Simulation summary

formula	space group	system	functional	remark	net p spin on the atom (in its PAW sphere) [electrons]
magnesium oxide (MgO)	-	B–Na complex (B_Mg–Na_Mg), charge +1, spin 1/2, about C1 symmetry, nucleus: O with 4 Mg at 2.02 to 2.15 Å and 1 Na at 2.27 Å, with the most spin	HSE06	-	0.625
rutile tin dioxide	-	In incorporated on the Sn sublattice, charge 0, spin 1/2, about Cs symmetry, nucleus: O with 2 Sn at 2.15 to 2.17 Å and 1 In at 2.29 Å, with the most spin	HSE06	-	0.709
baddeleyite (zirconia)	-	Ti incorporated on the Zr sublattice, charge -1, spin 1/2, about C1 symmetry, nucleus: O with 1 Ti at 2.03 Å and 2 Zr at 2.04 to 2.11 Å, 2.03 Å from the atom with the most spin	HSE06	-	-0.002
θ-alumina	-	Si incorporated on the Al sublattice, charge 0, spin 1/2, on the Al site with 4 O at a mean 1.77 Å, about C1 symmetry, nucleus: O with 3 Al at 1.77 to 1.85 Å, 3.22 Å from the atom with the most spin	HSE06	this charge is never the stable one	0.016
hafnon (hafnium silicate)	-	Co incorporated on the Hf sublattice, charge 0, spin 5/2, about Cs symmetry, nucleus: O with 1 Si at 1.62 Å, 1 Co at 2.10 Å and 1 Hf at 2.10 Å, 2.1 Å from the atom with the most spin, mean of 2 alike	HSE06	-	0.114
gallium nitride (GaN)	-	Mn–N complex (Mn_Ga–Nᵢ), charge -1, spin 2, about Cs symmetry, nucleus: N with 1 N at 1.41 Å, 2 Ga at 1.85 to 2.02 Å and 1 Mn at 1.92 Å, part of the defect, 1.92 Å from the atom with the most spin, mean of 2 alike	HSE06	-	-0.102
HZO (HfZrO₄)	Pc	N–Si complex (N_O–Si_Hf), polar orthorhombic phase, Hf and Zr in alternate (001) planes, charge 0, spin 1/2, on the O site with 2 Hf and 1 Zr at a mean 2.11 Å, about C1 symmetry, nucleus: N with 1 Si at 1.83 Å, 1 Hf at 2.25 Å and 1 Zr at 2.32 Å, part of the defect and with the most spin	HSE06	this charge is never the stable one	0.540
baddeleyite-type hafnium oxide	-	Nb–F complex (Nb_Hf–Fᵢ), charge +1, spin 1/2, about C1 symmetry, nucleus: O with 3 Hf at 2.06 to 2.15 Å and 1 O at 2.23 Å, 2.23 Å from the atom with the most spin	HSE06	-	0.165
beta-silicon nitride	P6₃/m	Ge–Ge complex (Ge_Si–Ge_Si), charge -1, spin 1/2, about C1 symmetry, nucleus: N with 2 Si at 1.66 to 1.69 Å and 1 Ge at 1.93 Å, 1.93 Å from the atom with the most spin	HSE06	this charge is never the stable one	0.094
aluminum nitride (AlN)	-	Mg–H complex (Mg_Al–Hᵢ), charge -1, spin 1/2, about Cs symmetry, nucleus: N with 4 Al at 1.87 to 1.92 Å and 1 H at 2.14 Å, 2.14 Å from the atom with the most spin	HSE06	this charge is never the stable one	0.035
beta-gallium oxide	C2/m	C–vacancy complex (C_O–Va_O), charge -1, spin 1/2, on the O site with 3 Ga at a mean 1.91 Å and the O site with 4 Ga at a mean 2.01 Å, about Cs symmetry, nucleus: O with 4 Ga at 1.89 to 2.06 Å, 1.89 Å from the atom with the most spin	HSE06	this charge is never the stable one	0.041
cubic indium oxide	-	Mg–Mg complex (Mg_In–Mg_In), charge -1, spin 1/2, on the In site with 6 O at a mean 2.18 Å and the In site with 6 O at a mean 2.19 Å, about C1 symmetry, nucleus: O with 3 In at 2.14 to 2.20 Å and 1 Mg at 2.18 Å, 2.8 Å from the atom with the most spin	HSE06	this charge is never the stable one	0.036
cubic yttrium oxide	Ia3̄	Si incorporated on the Y sublattice, charge 0, spin 1/2, on the Y site with 6 O at a mean 2.28 Å, about C1 symmetry, nucleus: O with 4 Y at 2.21 to 2.31 Å, 2.31 Å from the atom with the most spin	HSE06	this charge is never the stable one	0.007
zircon-type ZrSiO₄	-	vacant Si site, charge 0, spin 1, about C1 symmetry, nucleus: O with 1 O at 1.20 Å, part of the defect and with the most spin	HSE06	a lower, rearranged state exists; the state is in doubt	0.890
rutile titanium dioxide	P4₂/mnm	Rh incorporated on the Ti sublattice, charge +1, spin 1, about Cs symmetry, nucleus: O with 1 Rh at 1.96 Å and 2 Ti at 1.96 to 2.00 Å, 1.96 Å from the atom with the most spin, mean of 4 alike	HSE06	-	0.066
α-quartz silica	P3₂21	Al–Hf complex (Al_Si–Hf_Si), charge 0, spin 1/2, about C1 symmetry, nucleus: O with 1 Si at 1.62 Å and 1 Al at 1.73 Å, 2.38 Å from the atom with the most spin	HSE06	HSE06, which gave the structure, may spread the hole too far	0.236
tetragonal strontium titanate	I4/mcm	Ni incorporated on the Ti sublattice, charge -1, spin 1/2, about C1 symmetry, nucleus: O with 1 Ni at 1.91 Å, 1 Ti at 1.99 Å and 4 Sr at 2.62 to 2.80 Å, 1.91 Å from the atom with the most spin	HSE06	some of the distortion may be the host's own	-0.028
germanium (Ge)	-	In–N complex (In_Ge–N_Ge), at the measured lattice, charge -1, spin 1/2, about C3v symmetry, nucleus: N with 3 Ge at 2.05 to 2.06 Å and 1 In at 2.32 Å, part of the defect, 2.05 Å from the atom with the most spin	HSE06	the cell is far too small for this state; sensitive to the k-mesh	-0.004
hexagonal boron nitride	-	C–C complex (C_B–C_N), at the measured lattice, charge +1, spin 1/2, about C2v symmetry, nucleus: N with 1 C at 1.36 Å and 2 B at 1.48 to 1.51 Å, 2.41 Å from the atom with the most spin, mean of 2 alike	HSE06	-	0.051
zinc oxide (ZnO)	-	Cu–S complex (Cu_Zn–S_O), charge +2, spin 1/2, about C1 symmetry, nucleus: O with 1 Cu at 1.82 Å and 3 Zn at 1.97 to 2.03 Å, 1.82 Å from the atom with the most spin, mean of 2 alike	HSE06	-	0.069